r2SCAN meta-GGA predicts that an In atom (bonded to 5 O; 3.04 Å from the defect) at an O vacancy (charge 0; the missing O was bonded to 3 In and 1 Ga; nearest metals In at 2.2 Å, Ga at 2.2 Å, In at 2.4 Å, In at 2.8 Å and In at 3.0 Å) in reduced-density amorphous InGaZnO4 (ρ = 5.53 g cm⁻³) (remark: not checked against measurements; a learned potential made the glass; with the core hole its sign may differ) has a ΔEB(In 1s, initial state) with respect to the pristine-film In average of -0.02 eV and an In 1s binding energy shift without final-state effects, relative to the same atom in the absence of the defect of 0.26 eV.